Calculated properties

## Cd$_5$MgSSe$_5$ in R3, #146
GGA-PBEsol results
CBM effective mass: 0.09 m₀

## ScAuS$_2$ in R$\bar{3}$m, #166
AM05 results
formation energy from the elements: -1.13 eV/atom

## TaVGa in Imma, #74, -1% biaxial strain in the (100) plane
HSE12s results
calculated bandgap: 0.00 eV

## Ca3AlO in Pm-3m, -1% uniaxial strain along [110]
HSE results
remark: doubtful: the k-mesh, or the interpolation on it, may be too coarse
cell volume per atom: 22.5 Å3/atom

## Sr2Mo4SiGe3C2 in I4mm
vdW-DF-cx results
remark: doubtful: it includes the strain energy of another functional's geometry
mixing energy relative to SrMo$_2$Si$_2$C and SrMo$_2$Ge$_2$C in the P4/mmm structure: -0.774 meV per atom

## TaGa$_2$ in P4/mmm, #123
vdW-DF3-opt2 results
near-Fermi-level density of states (DOS, window half-width ≈ 0.4 eV): 0.539 states/eV per atom

## Pb$_2$ClF$_5$ in I4mm, #107
HSE results
CBM effective mass: 0.52 m₀

## Ag$_2$PbSnCl$_6$ in R3, #146
AK13 results
remark: doubtful
one-third of the trace of the high-frequency dielectric tensor: 3.456
zero-frequency electronic refractive index (directional average): 1.859
birefringence n$_∥$ − n$_⊥$ relative to the optic axis: -0.044